Within r2SCAN, Nb₃MoW₂Ru₃Ni₃ (space group P1̄) is found to have a density of electronic states g(E) within roughly 0.4 eV on either side of the Fermi level of 0.725 states/eV per atom, a maximum phonon frequency at Γ (simulation cell) of 259.1 1/cm and a mixing energy relative to NbMoRuNi and NbWRuNi in the Pmmm structure of -1.090 meV per atom.
Ga₃Al₃N₅As (space group P3m1) was studied in WC (remark: doubtful: it includes the strain energy of another functional's geometry), where its formation enthalpy equals -0.85 eV atom⁻¹.
Within r²SCAN-L, Mo₅Al (space group Cmmm) is found to have a volume of 15.6 Å3/atom.
Within PET-MAD-S 1.6 (machine-learned potential), Ba₂BN₂H (space group R3̄m) is found to have a VRH shear modulus G of 9.98 GPa, a modulus of elasticity (Hill average) of 27.09 GPa, a stiffness matrix element C11 of 66.34 GPa, a stiffness matrix element C12 of 28.81 GPa, a stiffness matrix element C13 of 22.68 GPa and a stiffness matrix element C33 of 30.40 GPa.